Computed values

We ran LAK on r2SCAN geometries on an In atom (bonded to 6 O; 2.83 Å from the defect) at an O vacancy holding two H (charge +2; as one H on metal and a hydroxyl; the missing O was bonded to 2 Ga and 1 Zn; nearest metals Ga at 1.8 Å, Zn at 1.9 Å, Ga at 2.8 Å, Ga at 3.2 Å and In at 3.5 Å) in amorphous InGaZnO_x (In/Ga/Zn molar ratio 10/1/1) (remark: such values missed their lab check, which had only other elements; a learned potential made the glass) and found that its ¹¹⁵In NMR quadrupolar coupling parameter C_Q is 270 MHz.
We ran HSE06 on r2SCAN geometries on an In atom (bonded to 6 O; 3.77 Å from the defect) at an O vacancy holding two H (charge +2; as one H on metal and a hydroxyl; the missing O was bonded to 1 In and 2 Ga; nearest metals Ga at 2.0 Å, Ga at 2.1 Å, In at 2.4 Å, In at 3.0 Å and Ga at 3.7 Å) in a-InGaO (In:Ga = 2:1) (remark: such values missed their lab check, which had only other elements; a learned potential made the glass) and found that its ¹¹⁵In NMR quadrupolar coupling parameter C_Q is 202 MHz.
We ran r²SCAN on an In atom (bonded to 6 O; 2.80 Å from the defect) at an O vacancy with one H 2.5 Å away (charge -1; as H on metal; the missing O was bonded to 4 In; the metals nearest to the vacant site are In at 1.6 Å, In at 1.9 Å, In at 2.4 Å, In at 2.6 Å and Zn at 3.6 Å) in amorphous In-Zn oxide (In:Zn = 2:1) (remark: such values missed their lab check, which had only other elements; a learned potential made the glass; it may ionize in a larger cell; metals trap two of the electrons, and in HSE06 such forms are almost never as stable as charge +1) and found that its ¹¹⁵In NMR quadrupolar coupling parameter C_Q is -164 MHz and its quadrupole asymmetry parameter η is 0.70.
We ran r²SCAN on an In atom (bonded to 6 O at 2.12 to 2.33 Å) in amorphous In₂O₃ (defect-free, quenched sample 7) (remark: such values missed their lab check, which had only other elements; a learned potential made the glass) and found that its ¹¹⁵In NMR quadrupolar coupling parameter C_Q is -233 MHz and its quadrupole asymmetry parameter η is 0.42.
When an In atom (bonded to 6 O; 3.18 Å from the defect) at an O vacancy holding two H (charge +2; as one H on metal and a hydroxyl; the missing O was bonded to 3 In and 1 Ga; nearest metals Ga at 2.0 Å, In at 2.1 Å, In at 2.2 Å, In at 2.4 Å and In at 3.6 Å) in amorphous In-Ga oxide (In:Ga = 3:1) is calculated with r²SCAN (remark: such values missed their lab check, which had only other elements; a learned potential made the glass), the ¹¹⁵In NMR quadrupolar coupling parameter C_Q is 153 MHz and the quadrupole asymmetry parameter η is 0.31.
When an In atom (bonded to 5 O at 2.07 to 2.28 Å) in amorphous In-Zn oxide (In:Zn = 5:1) (defect-free, quenched sample 7) is calculated with r²SCAN (remark: such values missed their lab check, which had only other elements; a learned potential made the glass), the ¹¹⁵In NMR quadrupolar coupling parameter C_Q is -266 MHz and the quadrupole asymmetry parameter η is 0.65.
We ran HSE06 on r2SCAN geometries on an In atom (bonded to 6 O; 3.85 Å from the defect) at an O vacancy holding one H (charge -1; as H on metal; the missing O was bonded to 2 In and 2 Zn; nearest metals Zn at 1.8 Å, Zn at 1.9 Å, In at 2.1 Å, In at 2.6 Å and Zn at 3.7 Å) in amorphous InGaZnO_x (In/Ga/Zn molar ratio 3/1/1) (remark: such values missed their lab check, which had only other elements; a learned potential made the glass; it may ionize in a larger cell; metals trap two of the electrons, and in HSE06 such forms are almost never as stable as charge +1) and found that its ¹¹⁵In NMR quadrupolar coupling parameter C_Q is 135 MHz.
We ran r²SCAN on an In atom (bonded to 5 O; 2.96 Å from the defect) at an O vacancy holding two H (charge 0; as two H on metals; the missing O was bonded to 1 In and 2 Zn; nearest metals Zn at 1.9 Å, In at 2.1 Å, Zn at 2.1 Å, Zn at 2.8 Å and Zn at 3.0 Å) in amorphous InGaZnO_x (In/Ga/Zn molar ratio 5/1/6) (remark: such values missed their lab check, which had only other elements; a learned potential made the glass; includes a lasting rearrangement of the glass) and found that its ¹¹⁵In NMR quadrupolar coupling parameter C_Q is -171 MHz and its quadrupole asymmetry parameter η is 0.57.